1. rhombohedral SnZnSe$_2$ (space group R3m), two-dimensional crystal, 3 monolayers: HSE03 (remark: doubtful) ionization potential (IP) 6.66 eV
2. indium(III) nitride (InN), In-site Cd, 5.56% Cd doping: WC (remark: doubtful) total spin magnetic moment of the cell 0.000 μ_B, max. atomic spin moment m$_s$ 0.000 μ_B
3. tetragonal scheelite bismuth orthovanadate, neutral Bi vacancy, calculated in a cell of 24 atoms: r²SCAN total spin magnetic moment of the cell 1 μ_B, max. atomic spin moment m$_s$ 0.505 μ_B
4. (100)-oriented orthorhombic HfSnO$_4$ surface (space group Cmmm), film thickness 6.8 Å: SevenNet-0+D3(BJ) (machine-learned potential) E$_{surf}$ 1.06 J m-2